Mg4Ta6Mo6In2C9 (C2/m) by DFT (r2SCAN) -> shear modulus G 75 GPa, Young's modulus E 195 GPa
MoO<sub>3</sub> (Pmc2<sub>1</sub>) by DFT (r2SCAN) -> shear modulus G 40 GPa, Young's modulus E 84 GPa
RhBO<sub>3</sub> (Pnma) by DFT (r2SCAN) -> shear modulus G 90 GPa, Young's modulus E 238 GPa
Mn<sub>2</sub>FeAl (Pmma) by DFT (r2SCAN) -> shear modulus G 61 GPa, Young's modulus E 152 GPa
CsMgH<sub>3</sub> (Pmmn) by r2SCAN+rVV10 -> shear modulus G 18 GPa, Young's modulus E 42 GPa
VSiO4 (Cmcm) by r2SCAN+U -> shear modulus G 86 GPa, Young's modulus E 209 GPa
KLaTiOF6 (P21) by DFT (r2SCAN) -> shear modulus G 33 GPa, Young's modulus E 83 GPa
Sc<sub>12</sub>V<sub>8</sub>C<sub>19</sub> (P2/m) by DFT (r2SCAN) -> shear modulus G 134 GPa, Young's modulus E 326 GPa
Ti3Ir2Au2 (I4/mmm) by DFT (r2SCAN) -> shear modulus G 68 GPa, Young's modulus E 181 GPa
TaNb<sub>3</sub>C<sub>4</sub> (Cmmm) by DFT (r2SCAN) -> shear modulus G 219 GPa, Young's modulus E 535 GPa
Sc<sub>7</sub>C<sub>2</sub>O<sub>6</sub> (R-3m) by DFT (r2SCAN) -> shear modulus G 95 GPa, Young's modulus E 240 GPa
Lu<sub>7</sub>Pt<sub>16</sub>Cu<sub>8</sub>Be (Imm2) by DFT (r2SCAN) -> shear modulus G 67 GPa, Young's modulus E 177 GPa
Ca2NiAl4Si2 (I4/mmm) by DFT (r2SCAN) -> shear modulus G 54 GPa, Young's modulus E 131 GPa
RbCu<sub>9</sub>Sn<sub>4</sub> (R-3m) by r2SCAN+rVV10 -> shear modulus G 20 GPa, Young's modulus E 54 GPa
ilmenite-type MgSnO3 (R-3) by DFT (r2SCAN) -> shear modulus G 85 GPa, Young's modulus E 216 GPa
Cs<sub>2</sub>WO(O<sub>2</sub>)F<sub>4</sub> (Cmc2<sub>1</sub>) by r2SCAN+rVV10 -> shear modulus G 7 GPa, Young's modulus E 19 GPa
CsReO4 (Pbcn) by r2SCAN+rVV10 -> shear modulus G 5 GPa, Young's modulus E 13 GPa
Mn4CoGe3 (P-31m) by DFT (r2SCAN) -> shear modulus G 58 GPa, Young's modulus E 149 GPa
ScMn<sub>31</sub>Si<sub>8</sub>B<sub>12</sub> (Pm) by DFT (r2SCAN) -> shear modulus G 116 GPa, Young's modulus E 279 GPa
Th<sub>2</sub>Ru<sub>2</sub>In (P4/mbm) by DFT (PBEsol) -> shear modulus G 24 GPa, Young's modulus E 67 GPa
Li<sub>2</sub>TiCl<sub>6</sub> (R-3) by r2SCAN+rVV10 -> shear modulus G 12 GPa, Young's modulus E 31 GPa
CoSiN<sub>2</sub> (I-42d) by r2SCAN+rVV10 -> shear modulus G 115 GPa, Young's modulus E 293 GPa
Ta<sub>4</sub>Rh<sub>9</sub>Pt<sub>7</sub> (P4/mmm) by DFT (PBEsol) -> shear modulus G 140 GPa, Young's modulus E 362 GPa
Hf<sub>4</sub>Zr<sub>16</sub>O<sub>37</sub>S (P1) by DFT (r2SCAN) -> shear modulus G 80 GPa, Young's modulus E 209 GPa